Task: estimate the DFT-HSE06 result for Ag4ZrTe3S (Cm) (remark: without LO-TO splitting).
Answer: highest zone-center phonon 360 cm-1

Task: estimate the DFT (LDA) result for HfAu4 (I4/m) (remark: without LO-TO splitting).
Answer: highest zone-center phonon 163 cm-1

Task: estimate the DFT-PBEsol result for Zn2Ge2P3Sb (C2) (remark: without LO-TO splitting).
Answer: highest zone-center phonon 366 cm-1

Task: estimate the DFT-PBEsol result for IrRhSn4 (P4/mmm) (remark: without LO-TO splitting).
Answer: highest zone-center phonon 179 cm-1